Crystal  Space group  System  Method  Remark  Result
rutile GeO2  P42/mnm  Ta on Ge's site, net spin 0 μB at charge +1 and 1 μB at charge 0  r2SCAN + one-dimensional multiphonon theory with HSE06 coupling  one charge would lose its carrier to a band; other routes probably dominate; such values missed their lab check badly, and real capture can be far faster  direct multiphonon capture cross-section at 300 K (electron capture at charge +1) 2.2e-20 cm²
gas-phase reaction Si(CH3)3(NHSi(CH3)3) + Si(NH2)(OSiH3)3 → Si(CH3)3(NH2) + Si(CH3)3(NHSi(OSiH3)3)  -  second reactant: a molecular model of an amino group on oxide; surface modeled: silicon oxynitride  ωB97X-D3(BJ)  -  Si-N distance (reacting bond in the first reactant) 1.73 Å; Si-N Mayer bond order (reacting bond in the first reactant) 1.08; Hirshfeld charge on the Si at the reaction site in the first reactant 0.42 e; Si-N distance (reacting bond in the second reactant) 1.70 Å; Si-N Mayer bond order (reacting bond in the second reactant) 1.31; Hirshfeld charge on the Si at the reaction site in the second reactant 0.58 e
(0001) face of beta-Si3N4 carrying 6.0 NH2 sites and 6.0 NH sites per nm²  -  band of the Hf-N stretch of NH bonded to Hf and N (mixed with the rock of NH2 bonded to Hf and Si; one mode per cell) at the reacting site after the step N-HfCl3* + N2H4 → N-HfCl2(NHNH2)* + HCl (earlier: HfCl4 binds at N-H and loses Cl as HCl), cell area 1.5 nm²  DFT (PBEsol)  not checked against measurements; the product may have lower forms; less sure, as it couples to atoms that were held; rough, from few k-points  infrared intensity (per cell, summed over both in-plane directions) 130 km/mol
a free-standing (001) film of 6 cation layers cut from tetragonal (P42/nmc) ZrO2  -  indexed on a 3.6 × 3.6 × 5.2 Å cell, with 1 × (O replaced by NH) on each face per 26 Å² cell  r2SCAN on r2SCAN+rVV10 geometries  not checked against measurements; the bare film is only metastable  energy change from the bare film (per O replaced by NH, taking up NH3 and giving off H2O, negative if favorable) 1.121 eV
single O vacancy in the near-interface region of an amorphous Al2O3/(-201)-oriented β-Ga2O3 structure  -  3.7 Å into the amorphous Al2O3 from interface 1, at a site bonded to 3 Al, Fermi level at the VBM of β-Ga2O3, against O2 molecules  HISS  one site in one model; not checked against measurements  formation energy (charge +1) 2.26 eV; formation energy (charge 0) 7.20 eV
F-saturated Si(111) (one F bonded to each top Si atom) after 10.4 F per nm² has been adsorbed  -  removal of one surface atom as SiF4(g), 1.15 nm² surface cell  r2SCAN+rVV10  not checked against measurements; a rebuilt layer, which a real surface needn't reach; an upper bound  removal energy (at the easiest site found, with any ligands taken from the surface) 0.93 eV
hydroxylated monoclinic HfO2(001), with 7.6 bridging OH per nm²  -  reaction O-H* + O-Ta(NMe2)4* → (O)2Ta(NMe2)3* + HNMe2 (later ligand exchange; following O-H* + Ta(NMe2)5 → O-Ta(NMe2)4* + HNMe2; the grafted Ta is bonded to two O and one OH of the surface), 1.06 nm² cell  r2SCAN+rVV10  other bonds change too  zero-point correction to the reaction energy (to the separated products) -0.07 eV
ordered Mg0.5Zn0.5O  No. 26  Mo interstitial (Mo_i), atomically ordered alloy  DFT (r2SCAN)  the spin is unsure; a lower state may be missing; the guest may have taken a host atom's site; this charge state isn't settled  local moment on the Mo atom (charge +4, in its PAW sphere) 1.37 μB
gaseous SnMe(OMe)2  -  name: dimethoxo(methyl)tin  binary-encounter-Bethe (BEB) theory on G0W0 levels//ωB97X-D3(BJ)  this method missed its lab check  peak total electron-impact ionization cross section 17.2 Å²
hydroxyl-terminated beta-Ga2O3 (010) surface carrying 5.8 OH/nm² at terminal sites and 5.8 OH/nm² at bridging sites  -  Zr atom (in C9H17N2Zr; bonded to 2 N and 5 C, and to 3 O of the surface) of the adsorbed product of the step O-H* + ZrCp(NMe2)3 → O-Zr(C5H5)(NMe2)2* + HNMe2, adsorbed at a surface density of 0.73 × 10¹⁴ per cm²  r2SCAN+rVV10  the product may have lower forms  shortest bond length Zr-N 2.10 Å; longest bond length Zr-N 2.33 Å; shortest bond length Zr-C 2.54 Å; longest bond length Zr-C 2.61 Å; shortest bond length Zr-O (to the surface) 2.21 Å; longest bond length Zr-O (to the surface) 2.29 Å
an extra Co atom in silicon-rich hydrogenated amorphous silicon nitride (SiN:H) with 13% H  -  charge +1, mean over cells  DD-PBE0 on r2SCAN geometries  not checked against measurements; the glass is a bond-switching model; an electronic state is unsure  barrier to migrate 10 Å from its lowest site 2.12 eV
polar orthorhombic Hf0.75Zr0.25O2 (space group 29) with cation-site Ga at 12.5% and compensating O vacancies on 3.12% of the O sublattice  -  zero external stress, random alloy modelled by one Hf21Zr7Ga4O62 SQS  hybrid DFT (HSE06)  not checked against measurements; the polar phase is strongly distorted  Hill bulk modulus 181 GPa; Hill shear modulus 83 GPa
the reaction Co(CH3CH(CH2)NC(CH3)NCH(CH3)CH3)* → Co* + CH3CH(CH2)NC(CH3)NCH(CH3)CH3* on Co/Si-terminated CoSi(100) precovered with 15.4 Si per nm²  -  1.56 nm² cell  RPBE//rev-vdW-DF2  the surface itself rearranges; the layer rearranges into a higher form than its reference, and a lower one may exist; the layer is metastable  activation barrier from the adsorbed reactant 1.18 eV
α-cristobalite SiO2(101) with 4.9 single silanols per nm²  -  band of the O-H stretch of hydrogen-bonded OH bonded to Si (the higher in wavenumber of 2 such; one mode per cell) at the reacting site before the step O-Mo(NMe2)3* → O-MoH(NMe2)2* + MeN=CH2 (earlier: Mo(NMe2)4 binds at O-H and loses NMe2 as HNMe2), 1.6 nm² cell  DFT (PBEsol)  not checked against measurements  infrared intensity (per cell, field normal to the surface) 15 km/mol
initially bare α-MoO3(010), after adsorbing 5.4 HBr per nm²  -  reaction HBr(g) → HBr(surface, split or whole), 1.29 nm² cell  rev-vdW-DF2//r2SCAN+rVV10  not checked against measurements; a rebuilt layer, which a real surface needn't reach; the slab may be too thin  mean reaction energy (from zero up to this coverage) -0.41 eV; mean reaction energy (from 3.1 per nm² up to this coverage) -0.47 eV
the reaction Ir(Cp)* → Ir* + (Cp)* on Ir(100)  -  -  RPBE//rev-vdW-DF2  DFT didn't follow the whole path  activation barrier from the adsorbed reactant 2.08 eV
ordered Hf0.5Zr0.5O2  No. 7  pair made of F substituting for O and Sc substituting for Hf (F_O–Sc_Hf), ordered alloy, lowest-energy configuration for each charge state  hybrid DFT (HSE06)  the supercell may bias an open shell's anisotropy; its two charges lie on unlike sites or axes; not checked against measurements  transition level above the valence band top at a hydrostatic volume change of -1.5% (-1/-2) 5.539 eV; transition level above the valence band top at a hydrostatic volume change of +1.5% (-1/-2) 5.452 eV; transition level above the valence band top at +2% biaxial strain in the (001) plane (-1/-2) 5.486 eV; transition level above the valence band top at -1% strain under uniaxial stress along [100] (-1/-2) 5.488 eV; transition level above the valence band top at +1% strain under uniaxial stress along [100] (-1/-2) 5.525 eV
wurtzite GaN  P63mc  B on Ga's site next to P on N's site, charge +1, spin 1/2, about Cs symmetry, nucleus: Ga with 3 N at 1.92 to 1.93 Å and 1 P at 2.26 Å, 2.26 Å from the atom with the most spin  hybrid DFT (HSE06)  this charge is never the stable one; the isotropic part lacks core polarization  isotropic ⁶⁹Ga hyperfine coupling a -41.3 MHz; axial ⁶⁹Ga hyperfine coupling b (A∥ = a + 2b) 3.44 MHz
NiSi2  Fm-3m  fluorite-type structure, in tension along [100], other stresses relaxed  DFT (r2SCAN)  past the first instability in r2SCAN  transverse strain (perpendicular to the load and to [010], at 70% tensile strain) -11.3 %
4H-silicon carbide  No. 186  pair made of Be substituting for Si and Mg substituting for Si (Be_Si–Mg_Si), kk configuration on Si sites, total magnetic moment 0 μ_B for q = -2 and 1 μ_B for q = -3, metastable configuration for q = -3  DFT (r2SCAN)  the spin is unsure; the pair isn't bound at some charges; such energies were too low in their lab check  vertical emission energy if radiative (electron capture at charge -2) 1.06 eV; vertical photoionization energy (electron release from charge -3) 1.60 eV; vertical emission energy if radiative (hole capture at charge -3) 1.00 eV; vertical photoionization energy (hole release from charge -2) 1.55 eV
Be diffusion along the coincidence interface of Rh(111) with Al-terminated α-Al2O3(0001)  -  matched at 3:1 surface cells, rotated by 30°, Al2O3 strained by -2.2% and -2.2%  DFT (r2SCAN)  this method missed its lab check; an idealized interface; the cell's two interfaces act on each other across the thin layer  migration barrier of the Be interstitial or interstitialcy (along [-101]) 1.61 eV; migration barrier of the Be interstitial or interstitialcy (along [1-21]) 1.61 eV
orthorhombic (Pca2_1) Hf0.5Zr0.5O2(001) ferroelectric capacitor with W(110) electrodes at zero bias  -  8 cation planes thick, ordered alloy, bcc W strained to fit the film, abrupt single-domain model, polarization counted from cubic fluorite, with Sr in place of all the outermost cations and 1 O removed for each outermost cation at its top interface, polarized toward the top interface, planes counted from the interface that the polarization points away from  r2SCAN+rVV10  not checked against measurements; the film became distorted at an interface  density of states at the Fermi level in cation plane 7 0.0045 per eV per cation; density of states at the Fermi level in cation plane 8 0.045 per eV per cation
O vacancy with 2 N in place of 2 O beside it near the interface of SiO2 on the polar faces of GaN  -  Ga-face (0001) GaN/a-SiO2 interface 1, 0.7 Å into the SiO2  TASK  one site in one model; the defect moves or rebonds away from this site; includes a wider rearrangement of the stack; the same calculation in HSE06 missed its lab check  transition level above valence band of GaN (+1/0) 0.59 eV; transition level above valence band of GaN (0/-1) 2.82 eV
ruthenium  No. 194  substitutional-interstitial W-C pair (W on the Ru site), 2.07 Å pair in a 96-site cell, 4 host atoms common to both first shells, C–Ru coordination number 5  PBEsol on rescaled r2SCAN geometries  not checked against measurements  binding energy (positive if they attract) 0.135 eV
the gas-phase dissociation Cu(acac)(thf) → Cu(thf) + acac  -  acac: acetylacetonato, thf: tetrahydrofuran  B2GP-PLYP-D3(BJ)//ωB97X-D3(BJ)  not checked against measurements  bond dissociation energy at 0 K 4.16 eV
A-type lanthanum oxide  -  Ge substituting for La (Ge_La), total magnetization (μB): 1 for q = -2, 0 for q = -3  HSE06 + one-dimensional multiphonon theory  one charge is never the lowest (negative U); it has rearranged away from the named sites; such values missed their lab check badly, and real capture can be far faster  direct multiphonon capture cross-section at 300 K (electron capture at charge -2) 6.5e-18 cm²; direct multiphonon capture cross-section at 150 K (electron capture at charge -2) 1.3e-18 cm²; direct multiphonon capture cross-section at 450 K (electron capture at charge -2) 1.2e-17 cm²; direct multiphonon capture coefficient at 300 K (electron capture at charge -2) 7.4e-11 cm³/s; activation energy of the capture cross-section near 300 K (electron capture at charge -2) 0.05 eV
a shorted capacitor of polar (Pca21) HfO2 (001) between Mo(110) electrodes  -  8 cation planes thick, bcc Mo strained to fit the film, abrupt single-domain model, polarization counted from cubic fluorite, with 1/2 O added for each outermost cation at its top interface, at the top electrode  LDA on r2SCAN+rVV10 geometries  the same calculation in r2SCAN+rVV10 missed its lab check; includes any change in the interface's bonding  change in the electron barrier on polarization switching (pointing away from the electrode minus toward it) 0.05 eV
clean aluminum (111) surface  -  ordered monolayer of the carboxylic acid C13H26O2 (R-COOH → RCOO* + ½ H2, R = dodecyl), packing density 4.84 molecules/nm², 1 per supercell  rev-vdW-DF2  this kind of calculation missed its lab check; such changes were mostly too negative; a thicker slab binds a little more weakly  change in work function on coating -1.75 eV
Mn at the Σ9 (114)[1-10] symmetric tilt grain boundary in fcc Rh  -  0.82 solute atoms per nm²  DFT (r2SCAN)  this method missed its lab check  segregation energy from its most stable site in bulk Rh (negative if bound) (most stable site) -0.34 eV
amorphous In-Ga-Zn oxide (In:Ga:Zn = 2:1:2)  -  O atom (bonded to 1 In, 1 Ga and 1 Zn; 3.28 Å from the defect) at an O vacancy (charge 0; the missing O was bonded to 2 In, 1 Ga and 1 Zn; nearest metals Zn at 1.5 Å, Ga at 1.6 Å, In at 2.7 Å, In at 2.7 Å and Zn at 3.2 Å)  DFT (r2SCAN)  not checked against measurements; a learned potential made the glass; with the core hole its sign may differ  initial-state O 1s binding-energy shift (relative to its element's mean in the defect-free film) -0.06 eV; initial-state O 1s binding-energy shift (relative to the same atom without the defect) 0.01 eV
α-Al2O3  R-3c  Cr on Al's site, charge -1, spin 2, about C1 symmetry, nucleus: O with 3 Al at 1.80 to 1.92 Å and 1 Cr at 2.20 Å, 2.2 Å from the atom with the most spin  DD-PBE0 on HSE06 geometries  -  isotropic ¹⁷O hyperfine coupling a -11.9 MHz; axial ¹⁷O hyperfine coupling b (A∥ = a + 2b) -1.55 MHz; quadrupole coupling eQVzz/h of ¹⁷O 2.91 MHz; net spin on the atom (in its Voronoi cell) 0.054 electrons
bilayer of GaSe-type GaInS2 (S-Ga-In-S from the bottom) on GaSe in AbbA AccA stacking  -  stacking notation starts at the bottom, capitals mark anions, common in-plane lattice imposed on the layers  rev-vdW-DF2  not checked against measurements  electrostatic potential step (vacuum above minus below) -297.2 mV